{"formula": "Sr2Ru2GeN", "sg": "Immm", "xc": "r2SCAN meta-GGA", "elastic tensor component C11 [GPa]": 164, "elastic tensor component C12 [GPa]": 115, "elastic tensor component C13 [GPa]": 34.1, "elastic tensor component C22 [GPa]": 295, "elastic tensor component C23 [GPa]": 29.8, "elastic tensor component C33 [GPa]": 117}